First-principles data

With LAK, we obtain for ZrTiH₂ [Pmmm] ((010) biaxial strain, ε = +2%) a D(E) averaged from about 0.2 eV below to about 0.2 eV above E_F of 0.454 states/eV per atom and a ⟨v_F⟩ of 3.159 10⁵ m/s.
With DFT-PBEsol, we obtain for Sr₂TiMnO₆ [P4/mmm] (remark: not the ground state) an enthalpy of formation of -2.83 eV per atom.
With DFT (r2SCAN), we obtain for In₃GaTe₃Se [Immm] (uniaxial strain ε = +1.6% along [100]) a unit cell dimension a of 6.169 Å, a cell parameter along the b axis of 6.108 Å, a cell length c of 11.98 Å, a calculated density of 6.446 g/cm³, an average nearest-neighbor distance ⟨d_NN⟩ of 2.941 Å and a shortest Te nearest-neighbour distance of 2.959 Å.
With DFT (r2SCAN), we obtain for Si₄GeSn₃ [Cm] (uniaxial strain ε = -2% along [100]) (remark: doubtful: the gap is so narrow that the bands may be crossed or inverted) a calculated bandgap energy of 0.05 eV.